First-principles data

DFT-LDA run on rhombohedral cesium rhodium fluoride (CsRhF6) (space group R-3, No. 148) finished: volume per atom = 15.0 Å3/atom
SG4 run on tetragonal WAg2Cu intermetallic (space group P4/mmm, No. 123) finished: E_f = 0.41 eV atom⁻¹
r²SCAN+D3(BJ)-ATM run on tetragonal copper mercury tin telluride (Cu2HgSnTe4) (space group I-42m, No. 121) finished: volume per atom = 29.8 Å3/atom
rVV10 run on WOBr3 (space group C2/m), -2% uniaxial strain along [100] finished: calculated band gap Eg = 0.00 eV
PET-OMat-S (machine-learned potential) run on tetragonal nickel palladium zinc arsenide (NiPdZn2As2) (space group P-4m2, No. 115), uniaxially strained by -1.5% along [100] finished: volume per atom = 16.5 Å3/atom
optB86b-vdW run on rhombohedral In3GaTe2Se2 (space group R3m, No. 160) (remark: doubtful: the gap is so narrow that the bands may be crossed or inverted) finished: calculated band gap Eg = 0.13 eV
r2SCAN meta-GGA run on monoclinic Lu2BiAsO8 (space group C2, No. 5), biaxially strained by -1.2% in the (001) plane finished: energy difference ΔE with respect to the unstrained lattice = 2.861 meV atom⁻¹, average in-plane normal stress (+ tensile, − compressive) = -3.204 GPa
HSE06 hybrid DFT run on hexagonal zirconium copper silicide (ZrCuSi) (space group P-6m2, No. 187) finished: E_f = -0.65 eV atom⁻¹
DFT (PBEsol) run on monoclinic barium strontium calcium oxide (BaSr2Ca2O5) (space group C2/m, No. 12) finished: E_f = -2.81 eV atom⁻¹
DFT (PBEsol) run on rhombohedral In2Al5P3As4 (space group R3m, No. 160) finished: minimum optical phonon frequency ω_min at the Γ point (imaginary modes negative) = 35.63 cm-1, direction-averaged optical dielectric constant = 9.757, static refractive index n(0) averaged over directions = 3.124
HSE06 hybrid DFT run on orthorhombic barium calcium selenide (Ba3CaSe4) (space group Cmmm, No. 65) finished: calculated Eg (direct) = 2.830 eV
optPBE-vdW run on tetragonal cesium gold hydride (CsAuH3) (space group I4/mmm, No. 139) finished: volume per atom = 19.3 Å3/atom
r2SCAN meta-GGA run on MoFe2AlN (space group P4/mmm) finished: volumetric mass density = 6.974 g/cm^3, mean NN distance = 2.089 Å, length of lattice vector a = 3.807 Å, unit-cell parameter c = 4.084 Å, mean bond length between the Al site and its 12 nearest neighbours = 2.759 Å
HSE06 hybrid DFT run on MgZr2Rh (space group P4mm) finished: mean density of states in a window of roughly ±0.2 eV centred on EF = 0.378 states/eV per atom, Fermi-surface average of vF = 4.917 10⁵ m/s, G_VRH = 56.60 GPa, Young's modulus (Voigt–Reuss–Hill average) = 142.4 GPa, second-order elastic constant C11 = 191.2 GPa, second-order elastic constant C12 = 61.85 GPa
r²SCAN+D3(BJ) run on monoclinic Te4Sb3AsBr4 (space group Cm, No. 8) finished: volume per atom = 32.8 Å3/atom
r²SCAN+D3(BJ) run on Hf2TiSe3S3 (space group P1), at 6 GPa finished: length of lattice vector a = 6.116 Å, b = 6.125 Å, unit-cell parameter c = 6.609 Å, volumetric mass density = 6.729 g/cm^3, mean NN distance = 2.475 Å, shortest Se nearest-neighbour distance = 2.533 Å
SevenNet-0 (machine-learned potential) run on Hf2V3Co (space group R-3m), -1% uniaxial strain along [11-20] finished: volume per atom = 15.8 Å3/atom
optB88-vdW run on Al2B3As3Sb2 (space group Imm2) finished: mean density of states in a window of roughly ±0.2 eV centred on EF = 0.073 states/eV per atom
HSE06 hybrid DFT run on Rb2Sc2F4BrCl3 (space group I4mm) finished: volume per atom = 24.0 Å3/atom
HSE06 hybrid DFT run on β-beryllia finished: calculated band gap Eg = 9.10 eV [measured: BeO (P63mc): band gap 10.5 eV]
DD-RSH-CAM run on rhombohedral Na2SnTeO6 (space group R3, No. 146) finished: calculated band gap Eg = 6.59 eV
PET-OMat-S (machine-learned potential) run on orthorhombic Ga5Al3Sb4As4 (space group Amm2, No. 38), uniaxially strained by -1.5% along [100] (remark: without LO-TO splitting) finished: highest-frequency Γ mode without LO–TO splitting = 335 cm-1
r²SCAN+D3(BJ) run on tetragonal Na2AgAsO4 (space group I-4, No. 82) finished: minimum optical phonon frequency ω_min at the Γ point (imaginary modes negative) = 34.05 cm-1, direction-averaged optical dielectric constant = 3.083, static refractive index n(0) averaged over directions = 1.756, ne − no = -0.042
r2SCAN meta-GGA run on orthorhombic LaPd4Zn intermetallic (space group Cmmm, No. 65), biaxially strained by -1.5% in the (100) plane (remark: without LO-TO splitting) finished: highest-frequency Γ mode without LO–TO splitting = 256 cm-1
rSCAN run on cubic lithium potassium aluminum chloride (LiK2AlCl6) (space group Fm-3m, No. 225) finished: calculated band gap Eg = 4.80 eV
HISS run on monoclinic Zr5V intermetallic (space group C2/m, No. 12) finished: calculated band gap Eg = 0.00 eV
DFT (PBEsol) run on rhombohedral calcium cadmium zinc telluride (CaCd2ZnTe4) (space group R3m, No. 160) finished: E_f = -0.59 eV atom⁻¹
LC-ωPBE run on rhombohedral Cd3MgS3Te (space group R3m, No. 160) finished: volume per atom = 26.1 Å3/atom
r²SCAN0 run on HfO2 (space group Pca21), -2% biaxial strain in the (001) plane finished: calculated band gap Eg = 7.17 eV [measured: unstrained HfO2 (monoclinic, P21/c): band gap 5.7 eV]
HSE06 hybrid DFT run on C11b Ti2Pd, biaxially strained by -4.5% in the (100) plane finished: mean density of states in a window of roughly ±0.2 eV centred on EF = 0.542 states/eV per atom, Fermi-surface average of vF = 5.021 10⁵ m/s, energy difference ΔE with respect to the unstrained lattice = 54.58 meV atom⁻¹, average in-plane normal stress (+ tensile, − compressive) = -11.85 GPa
HSE12s run on TaRuAs (space group F-43m), on the lattice of VRuAs finished: calculated band gap Eg = 1.20 eV
RPA@r²SCAN run on trigonal rubidium lead iridium hydride (RbPbIrH6) (space group P3m1, No. 156) finished: E_f = -0.09 eV atom⁻¹